Simulation summary

Within SevenNet-0 (machine-learned potential), TaPdNi2Ge2 (P4mm) is found to have a shear modulus (VRH average) of 14.32 GPa, an E_VRH of 41.89 GPa, a second-order elastic constant C11 of 196.3 GPa, a second-order elastic constant C12 of 172.6 GPa, a second-order elastic constant C13 of 173.0 GPa and a second-order elastic constant C33 of 248.0 GPa.
Within SevenNet-l3i5 (machine-learned potential), Zn3CdMgO5 (Imm2, No. 44) is found to have a shear modulus (VRH average) of 34.21 GPa, an E_VRH of 93.78 GPa, a Poisson's ratio (Voigt–Reuss–Hill average) of 0.371, a polycrystalline longitudinal elastic wave velocity vl of 5.659 km/s, a polycrystalline transverse sound velocity of 2.566 km/s and a Debye temperature derived from elastic moduli of 364.5 K.
Within SevenNet-0 (machine-learned potential), W4VRu (P4/mmm) is found to have a shear modulus (VRH average) of 31.86 GPa, an E_VRH of 92.38 GPa, a second-order elastic constant C11 of 357.7 GPa, a second-order elastic constant C12 of 285.9 GPa, a second-order elastic constant C13 of 279.4 GPa and a second-order elastic constant C33 of 351.8 GPa.
Within PET-MAD-S 1.6 (machine-learned potential), Al3CuIr2Zr3 (P-62m, No. 189) is found to have a shear modulus (VRH average) of 66.59 GPa, an E_VRH of 172.8 GPa, a second-order elastic constant C11 of 240.1 GPa, a second-order elastic constant C12 of 77.58 GPa, a second-order elastic constant C13 of 125.4 GPa and a second-order elastic constant C33 of 153.4 GPa.
Within PBEsol, Sn8S3SeTe4 (R-3m) is found to have a shear modulus (VRH average) of 30.68 GPa, an E_VRH of 77.25 GPa, a second-order elastic constant C11 of 93.80 GPa, a second-order elastic constant C12 of 28.25 GPa, a second-order elastic constant C13 of 41.13 GPa and a second-order elastic constant C33 of 72.99 GPa.
Within PET-OMat-S (machine-learned potential), Ta5Al (Cmmm) is found to have a shear modulus (VRH average) of 50.58 GPa, an E_VRH of 138.3 GPa, a Poisson's ratio (Voigt–Reuss–Hill average) of 0.367, a polycrystalline longitudinal elastic wave velocity vl of 4.085 km/s, a polycrystalline transverse sound velocity of 1.872 km/s and a Debye temperature derived from elastic moduli of 240.2 K.
Sc5Al3N8 (Immm) was studied in PET-OMAD-S (machine-learned potential), where its shear modulus (VRH average) equals 161.6 GPa, its E_VRH equals 387.1 GPa, its Poisson's ratio (Voigt–Reuss–Hill average) equals 0.198, its polycrystalline longitudinal elastic wave velocity vl equals 10.05 km/s, its polycrystalline transverse sound velocity equals 6.168 km/s and its Debye temperature derived from elastic moduli equals 934.3 K.
Ca4PBr5 (C2/m, No. 12) was studied in PBEsol, where its shear modulus (VRH average) equals 13.43 GPa, its E_VRH equals 33.48 GPa, its Poisson's ratio (Voigt–Reuss–Hill average) equals 0.247, its polycrystalline longitudinal elastic wave velocity vl equals 3.476 km/s and its polycrystalline transverse sound velocity equals 2.016 km/s.
BaCaSiBi (Pmmm, No. 47) was studied in PET-OMAD-S (machine-learned potential), where its shear modulus (VRH average) equals 27.54 GPa, its E_VRH equals 66.52 GPa, its Poisson's ratio (Voigt–Reuss–Hill average) equals 0.207, its polycrystalline longitudinal elastic wave velocity vl equals 3.592 km/s, its polycrystalline transverse sound velocity equals 2.182 km/s and its Debye temperature derived from elastic moduli equals 231.7 K.
Within SevenNet-l3i5 (machine-learned potential), Ca2NiAuN (P4/mmm) is found to have a shear modulus (VRH average) of 28.78 GPa, an E_VRH of 74.95 GPa, a second-order elastic constant C11 of 91.39 GPa, a second-order elastic constant C12 of 25.87 GPa, a second-order elastic constant C13 of 42.47 GPa and a second-order elastic constant C33 of 216.6 GPa.
AgAl7 (Cmmm) was studied in PET-OMAD-S (machine-learned potential), where its shear modulus (VRH average) equals 30.12 GPa, its E_VRH equals 80.37 GPa, its Poisson's ratio (Voigt–Reuss–Hill average) equals 0.334, its polycrystalline longitudinal elastic wave velocity vl equals 5.660 km/s, its polycrystalline transverse sound velocity equals 2.826 km/s and its Debye temperature derived from elastic moduli equals 372.1 K.
Within HSE06, PtCuCa2N (P4/mmm, No. 123) is found to have a shear modulus (VRH average) of 48.68 GPa, an E_VRH of 122.3 GPa, a second-order elastic constant C11 of 147.5 GPa, a second-order elastic constant C12 of 36.62 GPa, a second-order elastic constant C13 of 43.59 GPa and a second-order elastic constant C33 of 223.2 GPa.
Within PBEsol, Y3Sc5N8 (P4mm, No. 99) is found to have a shear modulus (VRH average) of 137.4 GPa, an E_VRH of 330.0 GPa, a second-order elastic constant C11 of 375.1 GPa, a second-order elastic constant C12 of 94.61 GPa, a second-order elastic constant C13 of 97.71 GPa and a second-order elastic constant C33 of 327.5 GPa.
NiFe7 (R-3m, No. 166) was studied in SevenNet-l3i5 (machine-learned potential), where its shear modulus (VRH average) equals 63.70 GPa, its E_VRH equals 168.0 GPa, its second-order elastic constant C11 equals 255.3 GPa, its second-order elastic constant C12 equals 104.4 GPa, its second-order elastic constant C13 equals 82.97 GPa and its second-order elastic constant C33 equals 341.2 GPa.
Within PET-OMAD-S (machine-learned potential), HgLi2I4 (P-42m, No. 111) is found to have a shear modulus (VRH average) of 4.49 GPa, an E_VRH of 11.89 GPa, a second-order elastic constant C11 of 14.26 GPa, a second-order elastic constant C12 of 7.88 GPa, a second-order elastic constant C13 of 10.55 GPa and a second-order elastic constant C33 of 16.59 GPa.
Ga5P2Sb3 (Imm2, No. 44) was studied in PET-MAD-S 1.6 (machine-learned potential), where its shear modulus (VRH average) equals 37.03 GPa, its E_VRH equals 91.65 GPa, its Poisson's ratio (Voigt–Reuss–Hill average) equals 0.238, its HV (empirical estimate) equals 5.591 GPa, its polycrystalline longitudinal elastic wave velocity vl equals 4.577 km/s and its polycrystalline transverse sound velocity equals 2.685 km/s.
Au2Pd4MnMgN2 (I4/mmm, No. 139) was studied in PET-OMat-S (machine-learned potential) (remark: not the ground state), where its shear modulus (VRH average) equals 49.43 GPa, its E_VRH equals 133.4 GPa, its second-order elastic constant C11 equals 206.2 GPa, its second-order elastic constant C12 equals 137.2 GPa, its second-order elastic constant C13 equals 105.8 GPa and its second-order elastic constant C33 equals 223.0 GPa.
Within PBEsol, Cd4ZnSe2Te3 (R3m) is found to have a shear modulus (VRH average) of 15.90 GPa, an E_VRH of 42.82 GPa, a second-order elastic constant C11 of 71.28 GPa, a second-order elastic constant C12 of 34.69 GPa and a second-order elastic constant C13 of 31.73 GPa.
ZrBa6S8 (Fm-3m, No. 225) was studied in PBEsol, where its shear modulus (VRH average) equals 25.32 GPa, its E_VRH equals 63.92 GPa, its second-order elastic constant C11 equals 94.96 GPa, its second-order elastic constant C12 equals 19.75 GPa, its second-order elastic constant C44 equals 19.34 GPa and its Poisson's ratio (Voigt–Reuss–Hill average) equals 0.262.
Within PET-OMat-S (machine-learned potential), Al2GaGe (R3m, No. 160) is found to have a shear modulus (VRH average) of 17.64 GPa, an E_VRH of 48.02 GPa, a second-order elastic constant C11 of 83.43 GPa, a second-order elastic constant C12 of 58.91 GPa, a second-order elastic constant C13 of 39.23 GPa and a second-order elastic constant C33 of 80.28 GPa.
AlZrSc (I4mm, No. 107) was studied in PET-OMat-S (machine-learned potential), where its shear modulus (VRH average) equals 39.98 GPa, its E_VRH equals 102.5 GPa, its second-order elastic constant C11 equals 112.5 GPa, its second-order elastic constant C12 equals 44.58 GPa, its second-order elastic constant C13 equals 71.49 GPa and its second-order elastic constant C33 equals 109.2 GPa.
Within rVV10, HfSn2S2Se4 (P3m1, No. 156) is found to have a shear modulus (VRH average) of 19.08 GPa, an E_VRH of 48.47 GPa, a second-order elastic constant C11 of 106.8 GPa, a second-order elastic constant C12 of 27.82 GPa and a second-order elastic constant C13 of 15.06 GPa.
In2SnGeTe6 (P31m) was studied in rVV10, where its shear modulus (VRH average) equals 11.71 GPa, its E_VRH equals 30.55 GPa, its ω_max(Γ) of the simulation cell equals 227.7 cm-1, its ΔE_mix vs. P-31m InGeTe3 and P-31m InSnTe3 equals 2.122 meV/atom and its Poisson's ratio (Voigt–Reuss–Hill average) equals 0.305.
Within PET-OMat-S (machine-learned potential), CuAg2W (I4/mmm, No. 139) is found to have a shear modulus (VRH average) of 38.06 GPa, an E_VRH of 105.0 GPa, a second-order elastic constant C11 of 163.3 GPa, a second-order elastic constant C12 of 141.4 GPa, a second-order elastic constant C13 of 128.3 GPa and a second-order elastic constant C33 of 188.7 GPa.